When orthorhombic Br2CaIRb (space group Pmma) (+1.2% strain applied along the [001] axis) is calculated with DFT-PBE, the E_strain is 0.322 meV per atom and the uniaxial stress (+ tensile, − compressive) is 0.231 GPa.